Calculated properties

Fe2Co3Pd3 in No. 156 | EAM (force field) | wavenumber of the lowest-lying optical phonon at the Brillouin zone centre (negative if imaginary) 38.81 cm^-1
ordered Mg0.5Zn0.5Se (010) surface in No. 33, 8.2 Å thin film | r2SCAN+rVV10 | ionization potential (IP) 6.36 eV
Cs3BP2 in C2/c, Sn substituting for P, 1 in 8 | HSE06 (remark: doubtful: it includes the strain energy of another functional's geometry) | substitution energy E_sub 2.26 eV
Ba5ZnIn2, (010)-oriented film, around 7 Å in thickness, indices relative to the ordered structure's axes, outermost Ba exchanged for La | WC | density of states N(E) averaged over approximately EF ± 0.2 eV 1.373 states/eV per atom
V3Pd5 in No. 65 | r2SCAN | lattice parameter along the a axis 7.697 Å | unit-cell parameter b 7.816 Å | lattice parameter c 3.758 Å
AuSn2Sb (11-20) surface in No. 166, 6.3 Å thin film | PBEsol | γ_surf 0.63 J m⁻²
Cu2InAlSe4 (100) surface in No. 121, 11.3 Å thin film | PBEsol | ionization potential (IP) 4.69 eV
RuCo6 (10-11) surface in No. 148, 8.3 Å thin film | r2SCAN+rVV10 | work function 4.55 eV
Cd5Zn3S3Se5 in No. 156, Te on the S site (Te_S) (site 1 of 3), substituted fraction x = 1/9 | r2SCAN+rVV10 | substitution energy E_sub 0.52 eV
CaPS3, C on the P site (C_P) in a sheet, substituted fraction x = 1/6 | HSE06 (remark: doubtful: the cell's symmetry or starting geometry may have kept it from a lower structure) | theoretical largest energy gap near the Fermi level 2.550 eV | theoretical highest occupied to lowest unoccupied eigenvalue gap 1.055 eV | maximum local spin moment 0.198 μ_B
CeNi2Al3 in No. 191, neutral Ce-on-Ni antisite (Ce_Ni), 36-atom host supercell, chemical potentials taken from the elemental phases | SOGGA11 (remark: doubtful: it includes the strain energy of another functional's geometry) | formation enthalpy 3.34 eV
TiV4Mo3 in No. 123, neutral Ti-on-vanadium antisite (Ti_V), 32-atom supercell | PBEsol | density of states N(E) averaged over approximately EF ± 0.4 eV 1.250 states/eV per atom
LiThNSe in No. 166, Pb on the Li site (Pb_Li), substituted fraction x = 1/8 | HSE06 (remark: doubtful) | cell spin magnetic moment 0.500 μ_B | maximum local spin moment 0.081 μ_B
LiLuSTe in No. 156, I on the Te site (I_Te), substituted fraction x = 1/9 | r2SCAN+D3(BJ) (remark: doubtful: the moment doesn't fit the electron count, so bands are partly filled on this k-mesh) | cell spin magnetic moment 0.750 μ_B | maximum local spin moment 0.034 μ_B
Ca2PtAu (010) surface in No. 38, 5.8 Å thin film | r2SCAN+D3(BJ)-ATM | density of states N(E) averaged over approximately EF ± 0.2 eV 0.373 states/eV per atom
CoAl2Si2 in C2/m, (010) surface, 3.7 Å film | PBEsol | work function 4.61 eV
Hf5TaRu6 in No. 71 | PBEsol | Debye characteristic temperature from elastic data 345.0 K
RhNi3Ge4 in Pm, neutral Ge vacancy (site 1 of 4), 32-atom cell, from the pure elements | vdW-DF2 (remark: doubtful: it includes the strain energy of another functional's geometry) | formation enthalpy 0.62 eV
calcium titanate-type MgAl2O4, Ru on the Al site (Ru_Al), substituted fraction x = 1/12 | BLYP | cell spin magnetic moment 1 μ_B | maximum local spin moment 0.741 μ_B
SnZrBr6 in No. 12, In on the Sn site (In_Sn), substituted fraction x = 1/4 | DD-RSH-CAM | theoretical highest occupied to lowest unoccupied eigenvalue gap 1.145 eV | cell spin magnetic moment 1 μ_B | maximum local spin moment 0.338 μ_B
Ti2Rh9Cu in P4/mmm, neutral Ti vacancy, 48-atom cell | HSE06 | density of states N(E) averaged over approximately EF ± 0.4 eV 0.605 states/eV per atom
YAlCO (11-20) surface in No. 186, 5.1 Å thin film | N12-SX | ionization potential (IP) 3.53 eV
Nb3Pd in Pm-3n | r2SCAN | density of states N(E) averaged over approximately EF ± 0.4 eV 1.067 states/eV per atom
RbCdSbBr2Cl4 in No. 5 | rSCAN (remark: doubtful) | CBM effective mass 1.31 m_0
AlICl6 in P21, Te substituting for I, 1 in 6 | HSE06+D3(BJ) (remark: doubtful: it includes the strain energy of another functional's geometry) | substitution energy E_sub -0.59 eV
Ge2Bi2Se5 in No. 164, 2D sheet, 2L | rSCAN | conduction band minimum below the vacuum level 4.81 eV
SrBPO5 in No. 152, neutral O vacancy (V_O) (next to 2 B), 24-atom host supercell, chemical potentials taken from the elemental phases | optB88-vdW (remark: doubtful: it includes the strain energy of another functional's geometry) | formation enthalpy 6.38 eV
MgCrO3 in No. 148, Bi on the Cr site (Bi_Cr), substituted fraction x = 1/8 | r2SCAN+rVV10 (remark: doubtful: it includes the strain energy of another functional's geometry) | substitution energy E_sub 3.27 eV
HfTi2Te6 in No. 162 | r2SCAN-L | density of states N(E) averaged over approximately EF ± 0.4 eV 0.491 states/eV per atom
Y2Au in Pnma, (010) surface, 14.7 Å film | HSE06 | work function 3.25 eV
TiFe2Al5 in I4/mmm | PBEsol+DMFT | maximum PM-phase persistent d-shell moment 1.512 μ_B | max. instantaneous d moment 2.118 μ_B
BaPt4Pd8 in C2/m, neutral Ar interstitial, 26-atom cell | PBEsol | density of states N(E) averaged over approximately EF ± 0.4 eV 1.107 states/eV per atom